{"compound": "Ba2CN2Br2", "space_group": "C2/m", "method": "r2SCAN+D4", "remark": "doubtful", "direction-averaged hole mass mh (harmonic mean) [m_0]": 2.521}
{"compound": "CoBi2O6", "space_group": "P-31m", "method": "r2SCAN+rVV10", "near-Fermi-level density of states (DOS, window half-width ≈ 0.2 eV) [states/eV per atom]": 0.267, "spin polarization near EF [%]": -93.60, "largest on-site spin moment [μB]": 2.702}